[PET-OMat-S (machine-learned potential)] FeMnSi (P-62m): V/N = 12.1 A^3/atom
[GGA-PBEsol] CuSbTe (Pnma): V/N = 27.7 A^3/atom
[MACE-MPA-0 (machine-learned potential)] HfNi5RuZn (Amm2): V/N = 12.8 A^3/atom
[rev-vdW-DF2] AlS2Se2Ta (P-1): V/N = 21.7 A^3/atom
[r²SCAN] ordered Cs0.5K0.5S (Imm2): V/N = 38.9 A^3/atom
[GGA-PBEsol] CrHf2N3 (I4/mmm): V/N = 10.7 A^3/atom
[r²SCAN] ordered ZnSe0.2Te0.8 (I-4m2): V/N = 27.3 A^3/atom
[r2SCAN+SOC] Al2GaLaPd (Imm2): V/N = 20.3 A^3/atom